Simulation summary

According to DFT-HSE06, F on O's site next to a vacancy of Si in α-quartz SiO2 [P3221] (charge -2, spin 1/2, about C1 symmetry, nucleus: O with 2 Si at 1.61 to 1.65 Å, 2.64 Å from the atom with the most spin) (remark: HSE06, which gave the structure, may spread the hole too far) has a ¹⁷O A_iso of -13.8 MHz, an electron–nuclear dipolar coupling constant T for ¹⁷O (A∥ = A_iso + 2T) of -2.45 MHz, a ¹⁷O quadrupole coupling constant of -5.68 MHz, a quadrupole asymmetry parameter of 0.17, a Voronoi atomic spin population ρ of 0.013 electrons and an atomic s spin population ρ_s (PAW sphere) of 0.002 electrons.
According to DD-PBE0 on HSE06 geometries, the point defect Fe_Al in α-Al₂O₃ (charge -2, spin 3/2, about C3 symmetry, nucleus: O with 3 Al at 1.78 to 1.89 Å and 1 Fe at 2.29 Å, 2.29 Å from the atom with the most spin, mean of 3 alike) has a ¹⁷O A_iso of -11.3 MHz, an electron–nuclear dipolar coupling constant T for ¹⁷O (A∥ = A_iso + 2T) of -1.77 MHz, a ¹⁷O quadrupole coupling constant of 2.82 MHz and a Voronoi atomic spin population ρ of 0.028 electrons.